Simulation summary

Crystal	Functional	Remark	Result
atomic N adsorbed on Al-terminated θ-CuAl2(001)	optB88-vdW//rev-vdW-DF2	the same calculation in rev-vdW-DF2 missed its lab check	formation energy with NH3(g) and H2(g) as reference states -0.86 eV
cyclo[C(CH3)(NCH3)N(CH3)SiH] adsorbed on Ir(111)	r2SCAN+rVV10//rev-vdW-DF2	the same calculation in rev-vdW-DF2 missed its lab check; a bond is so stretched that an adsorbate may be little more than its pieces; some starts fell apart, so it may be short-lived	ΔE_form (ref. CH4(g), NH3(g), SiH4(g), H2(g)) 1.99 eV